SnGeTe2 (Cm) by GGA-PBEsol -> minimum first-shell coordination distance d_min of Te 2.870 Å, distance from tellurium to the furthest atom in its first coordination sphere 3.210 Å